First-principles data

When Al6Re in Cmcm (0.2 at.% excess Re) is calculated with r²SCAN + dilute-defect thermodynamics (remark: this method missed its lab check on diffusion in compounds; a lower path may exist; may depend on the cell's size), the effective activation energy for divacancy-mediated diffusion along the a axis at 300 °C (formation + migration) is 6.95 eV.